First-principles data

orthorhombic manganese thorium telluride MnThTe<sub>3</sub> (Cmcm); r²SCAN+rVV10; mean net atomic charge of Mn from Bader analysis 1.01 e; mean net atomic charge of Th from Bader analysis 1.99 e; mean net atomic charge of Te from Bader analysis -1.00 e
tetragonal Ti-Nb-Pd-Au compound TiNbPdAu (P4mm); r²SCAN (remark: metallic, and in good metals electrons carry most of the heat); Pugh's ratio B/G 2.45; P-wave velocity V<sub>P</sub> 4.98 km s⁻¹; transverse sound velocity 2.56 km s⁻¹; mean sound velocity v<sub>m</sub> 2.87 km s⁻¹; Θ<sub>D</sub> 335 K; κ<sub>min</sub> 0.86 W m⁻¹ K⁻¹